Computed values

## zircon-type ytterbium orthovanadate
PBEsol results
unit-cell edge length a: 6.995 Å
c: 6.171 Å
experiment: a = 7.034, c = 6.243 Å (tetragonal)

## Y5Ir4In intermetallic (P4/mmm), neutral missing Y atom (v(Y)) (4-fold site), relative to the pure elements, supercell of 40 atoms
r2SCAN-L results
remark: doubtful: it includes the strain energy of another functional's geometry
formation energy: 2.93 eV

## CaZn3Ga (I4mm), Sn substituting for Ga, 1 in 5
PBEsol results
electronic DOS in a window of about ±0.4 eV centered on the Fermi energy: 0.387 states/eV per atom

## V4Rh4Co intermetallic (I4/mmm)
PBEsol results
average volume per atom: 12.9 Å3/atom

## yttrium nickel palladium arsenide Y2NiPdAs2 (Pmc21)
r2SCAN results
remark: doubtful
electronic DOS in a window of about ±0.4 eV centered on the Fermi energy: 0.346 states/eV per atom

## calcium lanthanum silver telluride CaLaAgTe3 (P21/m), (010) surface, slab thickness = 8.7 Å
HSE06 results
theoretical energy band gap: 1.77 eV

## niobium subcarbide (Pnma)
r2SCAN results
heat of formation: -0.63 eV atom⁻¹
experiment: Nb2C (Mo2C type, hexagonal, P63/mmc): formation enthalpy = -190 kJ/mol (298 K)

## ferroelectric LiNbO3 (R3c), neutral Li-on-Nb antisite, 40-atom cell
PBEsol results
total spin magnetic moment of the cell: 4 Bohr magnetons
max. atomic spin moment ms: 0.762 Bohr magnetons